La$_3$B$_2$N$_4$ (space group Immm) was studied in r2SCAN, Reuss's bound at 300 K, where its r2SCAN Reuss-averaged bulk modulus at room temperature equals 136.1 GPa.
Within r2SCAN, Reuss's bound at 300 K, chalcopyrite MgSnP$_2$ is found to have a r2SCAN Reuss-averaged bulk modulus at room temperature of 61.3 GPa.
Within r2SCAN, Reuss's bound at 300 K, ScTi3N4 (space group Cmmm) is found to have a r2SCAN Reuss-averaged bulk modulus at room temperature of 262.1 GPa.
Within r2SCAN, Reuss's bound at 300 K, Sc$_6$Al$_2$O (space group Fm-3m) is found to have a r2SCAN Reuss-averaged bulk modulus at room temperature of 80.5 GPa.
MgHgSi$_2$As$_4$ (space group I-4) was studied in r2SCAN, Reuss's bound at 300 K, where its r2SCAN Reuss-averaged bulk modulus at room temperature equals 65.0 GPa.
Within r2SCAN, Reuss's bound at 300 K, TbNi6Ge4 (space group P-6m2) is found to have a r2SCAN Reuss-averaged bulk modulus at room temperature of 155.9 GPa.
Within r2SCAN, Reuss's bound at 300 K, Sc2CdN (space group Cmcm) is found to have a r2SCAN Reuss-averaged bulk modulus at room temperature of 96.0 GPa.
Within r2SCAN, Reuss's bound at 300 K, V-phase Nb$_4$Ni$_4$Si$_7$ is found to have a r2SCAN Reuss-averaged bulk modulus at room temperature of 202.4 GPa.